1. Ti [Fm-3m, No. 225]: PBEsol bulk elastic modulus 115 GPa; vs lab value: Ti (hcp, P63/mmc): bulk modulus 110 GPa
2. CuAl [P4/mmm, No. 123]: PBEsol bulk elastic modulus 124 GPa
3. α-Sn [Fd-3m, No. 227]: PBEsol bulk elastic modulus 42 GPa; vs lab value: bulk modulus 42.6 GPa (α (diamond cubic))
4. AlB2-type LuB2 [P6/mmm]: LDA bulk elastic modulus 200 GPa